Computed values

Formula & Symmetry & Functional & Result \\
\hline
Ni₉Ge₂Sb & P4/mmm, #123 & r2SCAN meta-GGA & ħω_p (intraband, unscreened) 2.55 eV; minimum principal-axis bare plasma energy ħω_p,min 2.26 eV; lowest-energy plasmon 18.01 eV; plasmonic FOM (−Re ε/Im ε) at 633 nm 0.57; percentage of solar radiation absorbed by an opaque slab 36 %; visible transmittance T_vis at a film thickness of 10 nm 22 % \\
Ca2Au4InGa3 & P-4m2 & r2SCAN meta-GGA & plasma energy 5.57 eV; RMS Fermi velocity 8.01 ×10⁵ m/s; ρλ 13.2 ×10⁻¹⁶ Ω m²; smallest principal plasma frequency 4.43 eV; max. plasma freq. 6.06 eV; product of bulk resistivity and mean free path (ρ_0λ) along the optimal axis 10.8 ×10⁻¹⁶ Ω m² \\